Calculated properties

* Sr3Sc2Cu2O5Se2 (space group I4/mmm), neutral Sc-site vacancy, 28-atom supercell: vdW-DF (remark: doubtful: the moment doesn't fit the electron count, so bands are partly filled on this k-mesh) net spin moment of the cell 0.787 μB, largest spin moment on one atom 0.336 μB
* MgCd3Zn2Te4S2 (space group Cm): DFT-HSE06 mean distance from S to its 4 nearest neighbours 2.506 Å, mean distance from Te to its 4 nearest neighbours 2.762 Å
* VOF2 (space group Imm2): BEEF-vdW volume 13 Å³/atom
* LaCuGa3 (space group Fmm2): DFT-PBEsol density of states within about 0.4 eV of the Fermi level 0.324 states/eV per atom, shear modulus (Hill average) 50.56 GPa, Young's modulus (Hill average) 127.5 GPa, Poisson's ratio (Hill average) 0.260, longitudinal speed of sound in a polycrystal 4.606 km/s, transverse speed of sound in a polycrystal 2.622 km/s
* AgMn2AsTe4 (space group I-42m): AM05 (remark: not the ground state) magnetic moment 1.2 μB/atom
* Sb3AsP12 (space group R3m): PET-OMat-S (machine-learned potential) (remark: doubtful: it includes the strain energy of another functional's geometry) formation energy 0.2 eV/atom
* ordered PdSe0.5Te1.25S0.25 (space group P1): r²SCAN+rVV10 density of states within about 0.4 eV of the Fermi level 0.589 states/eV per atom
* BaZrO3 (space group I4/mcm), Si dopant on an O site (4-fold site), 1-in-24 replacement: mTASK net spin moment of the cell 1.996 μB, largest spin moment on one atom 0.548 μB
* Pd2AuZn (space group P4/mmm), Cu dopant on an Au site, 1-in-8 replacement: SG4 density of states within about 0.4 eV of the Fermi level 0.289 states/eV per atom
* CaPtGa2, (010) thin film, thickness ~10 Å, Eu replacing the outermost Ca atoms: PBEsol+SOC density of states within about 0.2 eV of the Fermi level 0.901 states/eV per atom, largest spin moment on one atom 6.529 μB, largest orbital moment on one atom, in size 0.321 μB
* InSbTe3 (space group Pnma), 2D slab, N = 4 layers: r²SCAN+rVV10+SOC electron affinity 4.4 eV
* Y4BiAsTe2 (space group P2/m), neutral As-site vacancy, 32-atom supercell: MGGAC density of states within about 0.4 eV of the Fermi level 0.436 states/eV per atom
* Rb2HfF6 (space group P-3m1): WC computed widest gap near the Fermi level 7.373 eV, computed gap between filled and empty levels 7.373 eV
* Sc2S2Se (space group Immm): DFT-PBEsol (remark: without LO-TO splitting) highest zone-center phonon 327 cm-1
* BaAgCuSb2 (space group P4/nmm): DFT-PBEsol lowest optical phonon at the zone centre (negative if imaginary) 33.04 cm⁻¹
* HfZrCTe (space group P63mc), P substituting for Te, 1 in 8: DFT-r2SCAN substitution energy -0.6 eV
* ZnAlNO (space group Pmc21), As substituting for O, 1 in 8: DFT-r2SCAN computed widest gap near the Fermi level 0.825 eV, computed gap between filled and empty levels 0.341 eV
* InGaTe, (11-20) film, about 8 Å thick: DFT-r2SCAN density of states within about 0.2 eV of the Fermi level 0.226 states/eV per atom
* W2MoPd (space group P4/nmm): DFT-HSE06 volume 15 Å³/atom
* Ti2NbTa2C5 (space group R-3m), Hf dopant on a Ti site, 1-in-8 replacement: HSEsol density of states within about 0.4 eV of the Fermi level 0.234 states/eV per atom
* Ir2CoZn (space group I-4m2), (1 0 0) surface plane, 5.5 Å thick: DFT-r2SCAN density of states within about 0.2 eV of the Fermi level 0.780 states/eV per atom, spin polarisation near the Fermi level -24.66 %, largest spin moment on one atom 2.021 μB
* MnFeCo2Ni6 (space group P2_1/m): DFT-PBEsol computed band gap 0.0 eV
* Cs2MgBr4 (space group I4/mmm), (1 0 0) surface plane, 10.7 Å thick: DFT-PBEsol surface energy 0.2 J/m2
* KAlS2 (space group C2), neutral K-site vacancy, 32-atom simulation cell, with respect to the elemental phases: PET-OMat-S (machine-learned potential) formation energy 2.7 eV